Relaxed structures from a DFT study of the aqueous cleavage of the Si-C bond of SiF3-CH2OH (a cluster model of a low-k film, as made or after a plasma) by acid hydrolysis with H3O⁺; 3 further explicit waters

They can include metastable forms and fragments. Learned potentials proposed many of the starting structures.

The reactants' complex (1 C, 3 F, 12 H, 5 O and 1 Si atoms, charge +1, singlet), relaxed in B3LYP-D4 in a continuum of water:
22
pbc="F F F"
O 0.438 -0.52 -1.87
C -0.963 -0.661 -2.107
Si -2.028 -0.193 -0.661
F -1.824 -1.139 0.606
F -1.762 1.289 -0.134
F -3.576 -0.269 -1.034
O 1.238 -1.921 0.389
O 1.435 1.766 -0.794
O 1.466 0.497 1.406
O -0.619 1.153 2.762
H 0.729 -1.139 -1.162
H -1.23 -0.001 -2.948
H -1.218 -1.689 -2.422
H 2.069 -2.423 0.359
H 0.635 0.759 1.945
H 0.59 -2.516 0.802
H 2.316 1.976 -1.141
H 1.097 1.015 -1.346
H 1.367 -0.459 1.101
H 1.491 1.073 0.542
H -1.239 1.653 2.205
H -0.409 1.747 3.502

The products' complex (1 C, 3 F, 12 H, 5 O and 1 Si atoms, charge +1, singlet), relaxed in B3LYP-D4 in a continuum of water:
22
pbc="F F F"
O -1.468 0.738 -0.8
C -0.966 1.216 -2.065
Si 0.627 -2.314 -0.684
F 1.927 -1.417 -0.478
F 0.903 -3.693 0.043
F 0.554 -2.608 -2.241
O 2.296 1.409 0.503
O -0.691 -1.662 -0.086
O -0.478 -0.704 2.66
O -0.124 1.46 1.34
H -1.042 -0.765 -0.388
H -1.17 2.291 -2.171
H -1.428 0.656 -2.891
H 0.86 1.455 1.036
H 2.476 0.506 0.19
H 0.118 1.043 -2.06
H -2.43 0.868 -0.748
H -0.748 -1.286 1.924
H -1.23 -0.693 3.275
H 2.959 1.578 1.192
H -0.264 0.633 1.936
H -0.679 1.288 0.516

An intermediate (1 C, 3 F, 12 H, 5 O and 1 Si atoms, charge +1, singlet), relaxed in B3LYP-D4 in a continuum of water:
22
pbc="F F F"
O 1.225 0.055 -1.06
C 0.032 -0.109 -1.876
Si -1.689 0.138 -1.13
F -2.463 -1.063 -0.353
F -2.404 -0.262 -2.587
F -2.336 1.63 -1.148
O -0.367 -1.327 2.274
O 1.005 2.285 0.311
O 1.593 -1.806 0.476
O -1.072 0.603 0.605
H 1.258 0.94 -0.583
H 0.134 0.577 -2.73
H 0.088 -1.129 -2.284
H -0.13 -1.034 3.169
H -1.036 -2.022 2.395
H 0.945 -1.714 1.221
H 0.898 3.125 -0.165
H 1.654 2.453 1.015
H 1.406 -0.771 -0.348
H 2.48 -1.779 0.873
H -0.815 -0.122 1.251
H -0.405 1.333 0.674

An intermediate (1 C, 3 F, 12 H, 5 O and 1 Si atoms, charge +1, singlet), relaxed in B3LYP-D4 in a continuum of water:
22
pbc="F F F"
O -0.291 0.843 1.957
C 0.995 0.163 2.003
Si 1.066 -1.497 1.099
F -0.635 -1.501 0.849
F 0.926 -2.9 1.939
F 2.758 -1.545 1.303
O -1.537 1.165 -1.906
O -0.417 2.438 0.103
O -0.419 -1.156 -2.348
O 1.248 -1.615 -0.583
H -0.976 0.172 1.78
H 1.734 0.853 1.57
H 1.274 0.021 3.061
H -1.494 1.699 -2.719
H -0.865 1.977 -0.678
H -2.487 1.049 -1.728
H -0.966 3.204 0.35
H -0.378 1.738 0.947
H -0.869 -0.263 -2.17
H -1.111 -1.843 -2.34
H 0.285 -1.367 -1.572
H 2.16 -1.637 -0.914
